First-principles data

According to HSE06, Br1 I3 Na2 Sn1 (space group I4mm) has a computed minimum direct band gap of 1.331 eV and a directionally averaged hole effective mass (harmonic mean) of 0.140 m_e.